Computed values

[DFT (r2SCAN)] LiTaF6 (P42/m): heat of formation = -3.44 eV per atom
[hybrid DFT (HSE06)] Ag₂GeS₃ (Cmc2₁, orthorhombic): heat of formation = -0.31 eV per atom; vs measured: formation enthalpy = -198 kJ/mol (298 K, EMF)
[r2SCAN+rVV10] BiRb₂Cs (P6₃mc, hexagonal): heat of formation = -0.49 eV per atom
[hybrid DFT (HSE06)] TlYSe2 (R-3m): heat of formation = -1.56 eV per atom
[r2SCAN+rVV10] NiCsI₃ (Pm-3m, cubic): heat of formation = -0.85 eV per atom
[r2SCANh] LiScTiO4 (Cm): heat of formation = -3.29 eV per atom
[DFT-PBE] MoVHf (Imma, orthorhombic): heat of formation = -0.14 eV per atom
[r2SCAN+rVV10] CdBi₂O₆ (P-31m, trigonal): heat of formation = -1.02 eV per atom
[HSEsol] AuZnRbSe₂ (Cmme, orthorhombic): heat of formation = -0.81 eV per atom
[DFT (r2SCAN)] SnCs₂I₂Cl₂ (Fmm2, orthorhombic): heat of formation = -1.57 eV per atom
[DFT (r2SCAN)] MoScO₃ (R-3, rhombohedral): heat of formation = -2.76 eV per atom
[DFT (r2SCAN)] Ra2FeMoO6 (I4/mmm): heat of formation = -2.46 eV per atom
[DFT (r2SCAN)] YRbP₂O₆ (P-31c, trigonal): heat of formation = -2.81 eV per atom
[r2SCAN+D4] ScAgSe₂ (R-3m, rhombohedral): heat of formation = -1.25 eV per atom
[DFT-PBEsol] Tl₈Rb₂S₅ (I422, tetragonal): heat of formation = -0.46 eV per atom
[r2SCAN+rVV10] FeSeCl₈ (Cm, monoclinic): heat of formation = -0.67 eV per atom
[DFT (r2SCAN)] MnSr₄Te₅ (R-3m, rhombohedral): heat of formation = -1.69 eV per atom
[DFT (r2SCAN)] MgV4O5 (I4/mmm): heat of formation = -2.35 eV per atom
[hybrid DFT (HSE06)] KZrSe2 (R-3m): heat of formation = -1.49 eV per atom
[r2SCAN+U+rVV10] Ni₃Tl₄Cl₁₀ (I4/mmm, tetragonal): heat of formation = -1.08 eV per atom
[DFT (r2SCAN)] Tl₃PS₄ (Cmcm, orthorhombic): heat of formation = -0.50 eV per atom
[DFT (r2SCAN)] CeB₃C₃ (Pm-3n, cubic): heat of formation = -0.12 eV per atom
[DFT (r2SCAN)] MnVO₄·H₂O (C2/c, monoclinic): heat of formation = -1.92 eV per atom
[r2SCAN+rVV10] PbInO2Cl (P4mm): heat of formation = -1.59 eV per atom